Computed values

Calculations on an isolated slab with 8 metal-atom layers built from bulk P21/c HfO2 in the (010) orientation (bare) with LDA on r2SCAN+rVV10 geometries (remark: not checked against measurements) yield an E_surf (mean of both faces) of 1.75 J m-2, an energy above the bulk monoclinic (P21/c) polymorph of 359.8 meV per cation and a vacuum-level difference ΔE_vac between the two sides (absolute value) of 0.00 eV.